Calculated properties

- reaction H2O* + O* → 2 OH* on Ru(0001) precovered with 9.8 CO per nm², A = 1.02 nm²: harmonic transition-state theory on rev-vdW-DF2 (remark: this method missed its lab check on clean surfaces' barriers) log10 of the site-normalized forward rate constant in s⁻¹ at unit coverages, 200 °C 7.0, log10 of the site-normalized forward rate constant in s⁻¹ at unit coverages, 300 °C 8.0, log10 of the site-normalized forward rate constant in s⁻¹ at unit coverages, 400 °C 8.7, log10 of the reverse rate constant in s⁻¹ at 300 °C, per site at unit coverages 8.5